Calculated properties

the reaction of NbI₅ with SiHCl₃ to form Nb(SiCl₃)I₄ and HI in the gas phase was studied in PBE0-D3(BJ)//ωB97X-D3(BJ) (remark: not checked against measurements), where its reaction enthalpy at 298 K equals 78.6 kJ/mol.
the ligand-exchange pathway from InCl₃ + BBr₃ to InBrCl₂ + BBr₂Cl in the gas phase was studied in PW6B95-D3(BJ)//ωB97X-D3(BJ) (remark: not checked against measurements), where its reaction enthalpy at 298 K equals -30.7 kJ/mol.
Within PBE0-D3(BJ)//ωB97X-D3(BJ), the gas-phase abstraction WH2Cp2 + F → WHCp2 + HF (remark: the same calculation in ωB97M-V missed its lab check on transition metals' reaction enthalpies; strong spin-orbit coupling is left out) is found to have a reaction enthalpy at 298 K of -252.7 kJ/mol.
the gas-phase protolysis TaH3Cp2 + CH3OH → TaH2(CH3O)Cp2 + H2 was studied in r2SCAN-D4//ωB97X-D3(BJ) (remark: the same calculation in ωB97M-V missed its lab check on transition metals' reaction enthalpies), where its reaction enthalpy at 298 K equals -30.5 kJ/mol.
Within PW6B95-D3(BJ)//ωB97X-D3(BJ), the gas-phase silylation YCp3 + SiH4 → Y(SiH3)Cp2 + CpH (remark: not checked against measurements) is found to have a reaction enthalpy at 298 K of 175.7 kJ/mol.
the ligand-exchange pathway from IrCl₃ + SiH₂Cl₂ to IrHCl₂ + SiHCl₃ in the gas phase was studied in PBE0-D3(BJ)//ωB97X-D3(BJ) (remark: not checked against measurements; strong spin-orbit coupling is left out), where its reaction enthalpy at 298 K equals -115.8 kJ/mol.
Within PBE0-D3(BJ)//ωB97X-D3(BJ), the ligand-exchange pathway from ZrHF₃ + AlH₃ to ZrH₂F₂ + AlH₂F in the gas phase (remark: not checked against measurements) is found to have a reaction enthalpy at 298 K of 47.1 kJ/mol.
the reaction of TaF₅ with HBr to form TaBrF₄ and HF in the gas phase was studied in PW6B95-D3(BJ)//ωB97X-D3(BJ) (remark: the same calculation in ωB97M-V missed its lab check on transition metals' reaction enthalpies), where its reaction enthalpy at 298 K equals 31.1 kJ/mol.